Simulation summary

crystal  system  method  remark  mixing energy relative to isostructural PbO and PbS sheets [meV/atom]
Pb$_4$S$_3$O  nanosheet  DFT (PBEsol)  doubtful: the cell and its end members may not have kept one structure  105.5